W4C3 in R3m, no. 160 by PET-OMat-S (machine-learned potential) -> compression modulus 339 GPa
AgTi4 in I4/mmm, no. 139 by HSE06 -> lowest zone-center optical phonon frequency (negative if imaginary) 103.9 cm⁻¹
BeS in P42/mnm, no. 136 by PET-MAD-S 1.6 (machine-learned potential) -> mean atomic volume 15.0 Å^3/atom
Li6AsSb in P-6m2 by PBEsol -> lowest zone-center optical phonon frequency (negative if imaginary) 66.97 cm⁻¹, mean high-frequency relative permittivity 8.020, orientationally averaged refractive index in the long-wavelength limit 2.832
LiTiPdAl in F-43m, no. 216 by AM05 -> mean atomic volume 14.2 Å^3/atom
NbTi2Ru3 in P4/mmm, no. 123 by HSE06 (remark: without LO-TO splitting) -> highest-frequency Γ mode without LO–TO splitting 348 cm⁻¹
AuSiP2 in P-4m2, no. 115 by LDA (remark: without LO-TO splitting) -> highest-frequency Γ mode without LO–TO splitting 497 cm⁻¹
YCuIn in P63/mmc, no. 194 by r2SCAN -> in-plane ρ0 × λ (⊥ c) 20.02 10⁻¹⁶ Ω m², bulk resistivity × MFP, c direction 7.579 10⁻¹⁶ Ω m², isotropic Poisson ratio (VRH) 0.260, longitudinal acoustic velocity (polycrystalline average) 4.444 km/s, polycrystalline shear wave velocity 2.532 km/s, Debye temperature (elastic) 301.1 K
TiAg2 in P4/nmm by PET-OMat-S (machine-learned potential) -> mean atomic volume 17.6 Å^3/atom
KCuCl2 in R-3m, no. 166 by PBEsol -> lowest zone-center optical phonon frequency (negative if imaginary) 85.26 cm⁻¹, mean high-frequency relative permittivity 2.319, orientationally averaged refractive index in the long-wavelength limit 1.523, birefringence (ne − no) 0.146
γ-Si3N4, under biaxial strain of +2% in the (111) plane by sX-LDA -> theoretical lowest direct bandgap 4.041 eV, total energy per atom referenced to zero strain 17.54 meV atom⁻¹, average in-plane stress (σxx + σyy)/2 (tensile > 0) 17.51 GPa [expt.: unstrained Si3N4 (c (cubic), Fd-3m): band gap = 4.8 eV]
V2CPb in P63/mmc, no. 194 by PBEsol -> formation energy per atom -0.26 eV atom⁻¹